Computed values

Calculations on CTc₆V (#148) with r2SCAN meta-GGA yield a density of 10.25 g/cm³, an energy above competing phases of 154 meV/atom, a cohesive energy of 6.23 eV/atom and a states at Fermi level of 1.01 per eV per atom.